Calculated properties

Task: estimate the HSE06 result for Si5Sn (P3m1).
Answer: average volume per atom 22 Å3/atom

Task: estimate the HSE06 result for HgSe4TeZn4 (Imm2).
Answer: unit cell dimension a 4.157 angstrom, cell parameter along the b axis 4.157 angstrom, c 29.49 angstrom, crystallographic density Dx 5.903 g/cc and mean nearest-neighbour distance 2.519 angstrom

Task: estimate the r²SCAN result for GeSi4Sn (P3m1) (uniaxially strained by +0.8% along [0001]).
Answer: lowest zone-centre optic mode frequency (negative when imaginary) 42.61 cm⁻¹

Task: estimate the r²SCAN+D3(BJ) result for Ga3O14Si2TaZn3 (P321).
Answer: electron effective mass m* 0.35 m0

Q: What does r²SCAN give for Ti4C2GeAl (P-6m2)?
A: The average volume per atom is 14 Å3/atom.

Task: estimate the AM05 result for FeIn (P6/mmm).
Answer: DOS near EF (about ±0.2 eV) 0.737 states/eV per atom, DOS spin polarization near EF -42.78 % and largest on-site spin moment 1.998 Bohr magnetons

Task: estimate the r²SCAN result for BLaNRu (P4/nmm) (remark: doubtful).
Answer: 300 K lattice-scattering resistivity in the basal plane 26.30 μΩ·cm and electron-phonon interaction constant lambda 0.798

Task: estimate the r²SCAN result for AlAuZr (F-43m) ((001) in-plane biaxial strain of -1%).
Answer: crystallographic density Dx 8.497 g/cc, mean nearest-neighbour distance 2.715 angstrom, shortest center-to-vertex distance in the Au coordination polyhedron 2.715 angstrom, longest center-to-vertex distance in the Au coordination polyhedron 2.715 angstrom and (001) out-of-plane strain 1.009 %

Q: What does HSE12 give for Ag2Al2Cu3 (C2/m)?
A: The lowest zone-centre optic mode frequency (negative when imaginary) is 71.49 cm⁻¹.

Q: What does MACE-MPA-0 (machine-learned potential) give for Cu2LaSi3 (P6/mmm)?
A: The ΔEf is -0.3 eV atom⁻¹.

Q: What does PBEsol give for MoSiTi (Fmmm)?
A: The ΔEf is -0.6 eV atom⁻¹.

Task: estimate the r²SCAN result for CdInGaTe2S2 (P1).
Answer: total (electronic + ionic) dielectric constant 11

Q: What does PBEsol give for Hf2Ru (I4/mmm)?
A: The ΔEf is -0.5 eV atom⁻¹.

Q: What does PBEsol give for FeMoV2 (Fm-3m) (lattice parameters set to V2CrFe values)?
A: The total magnetic moment per atom is 0.0 μ_B/atom.

Task: estimate the HSE06 result for FeLi3Nb3Os2Sn3 (Imm2).
Answer: calculated band gap 1.0 eV

Task: estimate the LC-ωPBE result for OSb2Sr4 (I4mm).
Answer: average volume per atom 30 Å3/atom